Formula, Symmetry, Case, Functional, Remark, Result
vanadium rhenium silicide (VReSi4), -, "slab cut parallel to the (100) plane, about 8 Å thick ({001} on the underlying tetragonal axes)", r2SCAN, -, DOS within ~0.2 eV of EF 0.554 states/eV per atom
zinc-blende Sn0.5Si0.5, -, -, r2SCAN, -, calculated E_gap 0.8 eV
monoclinic intermetallic Mg17Tl6Al6, C2, "neutral Mg vacancy (VMg) (site 7 of 9), 29-atom cell", vdW-DF, doubtful, DOS within ~0.4 eV of EF 0.356 states/eV per atom
Cd2Zn2TeSe3, R3m, -, PBEsol, -, enthalpy of formation -0.5 eV atom⁻¹
hexagonal ZrSSe, P63mc, "S-site Sb (SbS), 1 in 8", LDA, doubtful, DOS within ~0.4 eV of EF 0.457 states/eV per atom
tetragonal intermetallic AuTl2(101) slab, I4/mcm, 4.5 Å film, optB88-vdW, doubtful: it includes the strain energy of another functional's geometry, surface energy 0.6 J/m2
orthorhombic molybdenum phosphide (MoP2), Cmc21, -, MACE-MPA-0 (machine-learned potential), -, cell volume per atom 14 Å³/atom
rhombohedral HfZr3CN3, R3m, "Zr-site Ta (TaZr) (site 2 of 3), 1 in 12", SevenNet-l3i5 (machine-learned potential), -, ΔE_sub 1.0 eV